Computed values

## gas-phase reaction Ta(NEt)(OiPr)3 → Ta(NEt)H(OiPr)2 + Me2CO
transition-state theory on r²SCAN-D4//PBE0-D3(BJ) results
remark: not checked against measurements; the saddle lies below the separated products
log10 k∞ (s⁻¹) at 200 °C: -7.2
log10 k∞ (s⁻¹) at 300 °C: -3.5
log10 k∞ (s⁻¹) at 400 °C: -1.0

## clean W(110) surface, reaction benzaldehyde → C7H5O* + H* (by C-H scission), 1.13 nm² periodic slab model
optB88-vdW//r²SCAN+rVV10 results
remark: not checked against measurements
ΔE_rxn (separated reactants → adsorbed products, surface annealed): -4.22 eV

## bare beta-Si₃N₄(0001), etch step *NH2 + *NH → *N + NH3(g) (NH3 forming from NH2 and a neighbouring NH; once the site has reacted with 3 HCl), in-plane supercell area: 1.50 nm2
rev-vdW-DF2//r²SCAN+rVV10 results
remark: not checked against measurements; the surface is metastable, as it has a lower form
desorption energy of the product molecule: 1.84 eV

## electron-induced loss of a singly charged oxygen cation from gas-phase SbO₂(OH) leaving neutral SbO(OH) and 2 free electrons
ωB97M-V//ωB97X-D3(BJ) results
remark: not checked against measurements
thermodynamic energy threshold E_thr at 0 K: 15.85 eV

## aqueous [Zn(CH₂N₅)₂(H₂O)₄] complex, octahedral, singlet, ligand bound by 2 ring N; ligand, in any protonation state: 5-aminotetrazolate
B3LYP-D4/C-PCM with 12 explicit outer waters results
mean Zn–N_ring bond distance: 2.103 Å
Zn–water bond distance (avg.): 2.201 Å
number of hydrogen bonds donated to outer-sphere water molecules: 6
number of hydrogen bonds accepted from outer-sphere water molecules: 7

## clean Mo(110) surface, reaction [C5H7O2]* + Mo(C6H6)2 → [C5H7O2]Mo(C6H6)* + C6H6 at a full inhibitor layer of acetylacetone (enol) (bound by Hacac → C5H7O2* + ½ H2; 3.3 per nm²), less one molecule per cell,, 1.54 nm² periodic slab model
r²SCAN+rVV10 results
remark: not checked against measurements; a structure isn't fully relaxed; from a constrained structure, not a true saddle; the constraint may raise the top
apparent activation energy relative to the separated reactants: 1.88 eV

## isolated neutral Ir–Tl atom pair, lowest state found, head-on (180° c.m. scattering), c.m. energies
scalar-relativistic LDA results
remark: not checked against measurements
distance of closest approach at 300 eV: 1.037 Å
distance of closest approach at 1000 eV: 0.791 Å
distance of closest approach at 3000 eV: 0.596 Å

## amorphous In-Ga-Zn-O (In:Ga:Zn = 5:1:3), In atom (bonded to 5 O; to 6 O without the defect; 2.96 Å from the defect) at an O vacancy holding two H (charge 0; as two H on metals; the missing O was bonded to 3 In and 1 Zn; nearest metals In at 2.0 Å, In at 2.5 Å, Zn at 2.5 Å, In at 2.7 Å and In at 2.8 Å)
LAK on r²SCAN geometries results
remark: such values missed their lab check, which had only other elements; a learned potential made the glass; includes a lasting rearrangement of the glass
¹¹⁵In nuclear quadrupole coupling constant (C_Q): 308 MHz

## amorphous Al₂O₃ surface bearing 7.2 OH groups per nm², reaction O-H* + WF6 → O-WF5* + HF at a full inhibitor layer of acetic acid (bound by AcOH + OH* → C2H3O2* + H2O; 5.4 per nm²), 1.11 nm² periodic slab model
rev-vdW-DF2//r²SCAN+rVV10 results
remark: not checked against measurements; one patch of a glass that a learned potential made; the reference layer relaxed to a lower form; the slab has a lower form
net reaction energy with reactants and products at infinite separation: 1.41 eV

## gas-phase dissociative electron attachment e⁻ + TiCpMe2 → TiMe2⁻ + Cp
CCSD(T)//ωB97X-D3(BJ) results
remark: not checked against measurements
thermodynamic energy threshold E_thr at 0 K: 3.80 eV

## 4H-SiC (P63mc), Cu on Si's site, on the 2b site with 4 C neighbours at a mean 1.89 Å
DD-RSH-CAM results
remark: this method missed its lab check
highest stable charge state: 1 e
lowest stable charge state q: -2 e

## amorphous In-Zn oxide (In:Zn = 2:1), Zn atom (bonded to 4 O; to 5 O without the defect; 2.76 Å from the defect) at interstitial H (charge +1; as a hydroxyl; nearest metals In at 2.6 Å, In at 2.6 Å, Zn at 2.7 Å, Zn at 2.8 Å and Zn at 3.0 Å)
LAK on r²SCAN geometries results
remark: such values missed their lab check; a learned potential made the glass; includes a lasting rearrangement of the glass
⁶⁷Zn NQCC (C_Q): -9.4 MHz

## amorphous In-Ga-Zn oxide (In:Ga:Zn = 4:2:3), Zn atom (neighbours O at 1.92, 1.97, 2.10 and 2.38 Å; H at 1.78 Å; nearest metal Zn at 2.72 Å; 1.78 Å from the defect) at interstitial H (charge 0; as H on metal; nearest metals Zn at 1.8 Å, Ga at 2.6 Å, Zn at 2.8 Å, In at 2.8 Å and In at 3.1 Å)
LAK on r²SCAN geometries results
remark: a learned potential made the glass; the structure isn't a minimum in HSE06; this form is never the stable one in HSE06
integrated s spin density within the atom's PAW sphere: 0.003 electrons
p component of the local spin magnetization in the PAW sphere: 0.019 electrons
atomic d spin population ρ_d within the PAW radius: 0.043 electrons

## peroxide state of self-trapped holes (charge +2) in amorphous In-Zn oxide with cation ratio In:Zn = 1:2, within a few Å of an O site at E_V, original Zn–O bond distances 1.87/1.90/1.92 Å, E_F = E_C, relative to the defect-free film
DD-PBE0 results
remark: a learned potential made the glass; not checked against measurements, and a related check on crystals missed; one site in one model
defect formation energy, q = +2: 3.06 eV

## GaN (gallium nitride) (No. 186), S_N at an a-type edge threading dislocation, Burgers vector 1/3⟨11-20⟩, line along [0001], glide plane (1-100), core structure: 5/7 ring, one defect per 10.4 Å of line
HSE06 on r²SCAN geometries results
remark: the same calculation in r2SCAN missed its lab check in Si
dislocation binding energy of the defect with charge +1, positive if attractive: 1.70 eV

## W₂N (ditungsten nitride) (No. 141), random distribution of Cl on the N sublattice, concentration 19% on the nitrogen sublattice, 6.2 per 100 sites overall
DFT (PBEsol) results
remark: the lattice partly rebuilt itself on relaxing; a cell changed shape, which a film might not allow; not fully relaxed
minimum interatomic distance r_min for Cl-Cl pairs: 2.55 Å
closest Cl···N contact: 2.48 Å
closest Cl···W contact: 2.27 Å
minimum interatomic distance r_min for N-N pairs: 2.60 Å
closest N···W contact: 1.95 Å
minimum interatomic distance r_min for W-W pairs: 2.45 Å

## the gas-phase dissociative ionization e⁻ + EtSH → C2H5⁺ + SH + 2 e⁻, parent molecule: ethanethiol
r²SCAN-D4//ωB97X-D3(BJ) results
remark: not checked against measurements
thermodynamic energy threshold E_thr at 0 K: 11.17 eV

## gaseous SiH3(OiPr)⁺, doublet, cation of: isopropoxysilane
ωB97X-D3(BJ) results
shortest centre–ligand Si–H bond distance: 1.468 Å
longest Si(center)–H(ligand) distance: 1.479 Å
internuclear separation R(Si–O): 1.759 Å
θ_min(H–Si–H): 113 deg
largest H–Si–H bond angle: 116 deg
narrowest H–Si–O angle: 103 deg

## the gas-phase dissociative ionization e⁻ + FeI2(CO) → FeI(CO)⁺ + I + 2 e⁻
ωB97M-V//ωB97X-D3(BJ) results
remark: not checked against measurements; includes a large, rough spin-orbit shift
thermodynamic energy threshold E_thr at 0 K: 10.26 eV

## non-crystalline In-Ga oxide of metal composition In:Ga = 1:5, Ga atom (neighbours O at 1.82, 1.84, 2.05 and 2.07 Å; H at 1.68 Å; nearest metal Ga at 2.97 Å; 1.68 Å from the defect) at an O vacancy holding one H (charge -1; as H on metal; the missing O was bonded to 3 Ga; nearest metals Ga at 1.8 Å, Ga at 1.9 Å, Ga at 2.2 Å, Ga at 3.3 Å and Ga at 3.9 Å)
HSE06 on r²SCAN geometries results
remark: such values missed their lab check; a learned potential made the glass; metals trap two of the electrons, and in HSE06 such forms are almost never as stable as charge +1
quadrupole interaction constant C_Q of the ⁷¹Ga nucleus: -17.7 MHz
EFG asymmetry parameter η: 0.56

## CH₂CH₂CHC(ads) → CHCH₂CHC(ads) + H(ads) on the Ir(211) surface
r²SCAN+rVV10//rev-vdW-DF2 results
remark: the same calculation in rev-vdW-DF2 missed its lab check
E_a from the adsorbed reactant: 0.34 eV

## monoclinic (P21/c) Hf0.5Zr0.5O2 with Sc on 6.25% of the cation sites and compensating vacancies on 1.56% of the O sites, clamped to the polar phase's (111) plane at +3% biaxial strain, in its own lowest orientation, one quasi-random Hf15Zr15Sc2O63 cell
r²SCAN+rVV10 results
average Born effective charge of Sc: 3.90 e
average Born effective charge of Hf: 5.16 e
average Born effective charge of Zr: 5.25 e
average Born effective charge of O: -2.60 e

## clean Cu(111) surface, reaction Ru(tmm)(CO)3 → Ru(tmm)(CO)2* + CO* (Ru(tmm)(CO)3 = tricarbonyl(trimethylenemethane)ruthenium) at a full inhibitor layer of trichloro(propyl)silane (bound by Si(nPr)Cl3 → SiC3H7Cl2* + Cl*; 2.0 per nm²), 1.48 nm² slab cell, gas phase at 10 Pa
transition-state theory on optB88-vdW//r²SCAN+rVV10 results
remark: not checked against measurements; a spectator ligand has slipped on or left its metal; the inhibitors move aside, over an unknown barrier; with estimated vibrations
Arrhenius activation energy of the surface reaction starting from the adsorbed state at 250 °C: 2.09 eV
log10[k(250 °C)/s⁻¹] for the adsorbed precursor state reacting: -7.1
lg(k_rev/s⁻¹), T = 250 °C: 12.9
log₁₀ of the forward reaction rate per surface site (s⁻¹) at 250 °C, back reaction ignored: -14.9

## substitutional Li on the Zn site at the 180° domain wall lying in the (11-20) plane of wurtzite ZnO, armchair-type inversion boundary, defect charge -1, wall area per defect 116 Å²
LDA on r²SCAN+rVV10 geometries results
remark: not checked against measurements; uncorrected for its images' field, which can attract the wall
defect binding energy at the domain wall, where positive values favor binding: 0.023 eV
abs(ΔE) between the two domains: 0.000 eV

## gas-phase dissociative electron attachment e⁻ + Ir(Me-amd)2 → Ir(Me-amd)⁻ (rearranged) + Me-amd, Me-amd: N,N'-dimethylacetamidinato
PBE0-D3(BJ)//ωB97X-D3(BJ) results
remark: not checked against measurements; includes a large, rough spin-orbit shift
thermodynamic energy threshold E_thr at 0 K: 4.25 eV

## Ru(0001) with a quarter monolayer of atomic oxygen adsorbed at hcp hollows in a (2×2) arrangement, surface O atom (bonded to Ru, and to 2 Si of the adsorbate; 1.1 Å above the adsorbate-free surface's top heavy atom) beside reacted Si2H6 (split into 2 × SiH2 (on O and Ru) and 2 × H (on Ru)), adsorbed at an areal density of 0.99/nm²
r²SCAN+rVV10 results
remark: other products may be lower
length of the O–Ru bond: 2.35 Å
oxygen–silicon bond distance to the adsorbate: 1.71 Å

## beta-Ga2O3 (C2/m), C on O's site, charge +3, spin 1/2, on the O site with 3 Ga at a mean 1.91 Å, about C1 symmetry, nucleus: O with 1 C at 1.37 Å and 2 Ga at 1.94 to 2.20 Å, 1.37 Å from the atom with the most spin
hybrid DFT (HSE06) results
remark: this charge is never the stable one
integrated p spin density inside the atomic PAW sphere: 0.054 electrons

## model 2 of the SiO₂/Si(001) interface, Si atom (bonded to 1 H at 1.63 Å, 1 O at 1.64 Å and 2 Si at 2.35 Å; bonded to the added H; 2.8 Å into the Si from the interface) at a regular Si-Si bond with added H (charge +1; 1.9 Å into the Si from the interface) in a stack
PBEsol ΔSCF on HSE06 geometries results
remark: atoms' shifts narrowly missed their lab check; one small model of the interface; the frozen core made Si's shifts 12% too large in test molecules
ΔBE(Si 2p) vs. the interior mean of defect-free Si: 1.84 eV
Si 2p initial-state shift with respect to the average binding energy in the interior of the silicon without the defect: 1.64 eV
final-state shift ΔE_FS(Si 2p) from the mean line inside defect-free Si: 0.20 eV

## H/Si(001)-(2×1) (fully covered apart from the reacting sites), band of the bend of GeH bonded to Cl and two Si (the higher in wavenumber of 2 such; one mode per cell) at the reacting site before the step Cl* + H* → HCl(g) (with one atom from each of two neighbouring top atoms that aren't dimerised (GeH-Cl and GeH-H); each site atom also has an outer H), slab model with a cell area of 2.4 nm²
r²SCAN+rVV10 results
remark: not checked against measurements; this method's intensities are noisy on Si and Ge, and weak ones by twofold or more
infrared intensity I_⊥ (per cell, field perpendicular to the surface plane): 7.5 km/mol

## Cu single atom + V_Se(top) + V_Se(bottom), same column, in free-standing 1H-WSe₂ monolayer
r²SCAN+rVV10 results
remark: not checked against measurements
barrier to cross the sheet from its landing position: 2.35 eV

## SiMe3(OEt) adsorbed on amorphous SiO2 with 2.1 OSiMe3 and 2.1 OH per nm², undissociated, 0.69 molecules/nm²
r²SCAN+rVV10 results
remark: one small patch, and a learned potential made the glass; the surface is metastable, as it has a lower form
min. d(H···O), H-bond with surface O-H as the donor: 1.69 Å
largest Δr(Si–O) upon adsorption: 0.025 Å
largest Δr(C–O) upon adsorption: 0.015 Å
largest Δr(Si–C) upon adsorption: -0.010 Å

## decomposition of adsorbed cyclo[CH(SiCl)CHCHCHCH] to adsorbed cyclo[CH(Si)CHCHCHCH] and adsorbed Cl on Si-terminated PtSi(011) (cell axes b < a < c)
r²SCAN+rVV10//rev-vdW-DF2 results
remark: not checked against measurements
ΔE_r (each adsorbed species calculated separately): -0.22 eV